Simulation summary

As measured, MgO (Fm-3m) has a band gap of 7.77 eV.
Task: estimate the GGA-PBE result for MgO (magnesium monoxide) [#136].
Answer: theoretical minimum vertical band gap 3.510 eV